Simulation summary

beta-silicon nitride, vacancy–germanium complex (V_N–Ge_Si), +1 charge state, on the nitrogen site with 3 silicon neighbors between 1.73 and 1.74 Å by r2SCAN meta-GGA (remark: the vacancy's electrons may be shared out unevenly) -> Bader charge of N (one atom 3.3 Å from the defect's centre) -2.34 e, Bader charge of N (mean over 2 atoms 3.5 Å from the defect's centre) -2.32 e, Bader charge of Si (one atom 3.6 Å from the defect's centre) 3.11 e, Bader charge of Si (one atom 5.0 Å from the defect's centre) 3.09 e, Bader charge of N (one atom 5.0 Å from the defect's centre) -2.36 e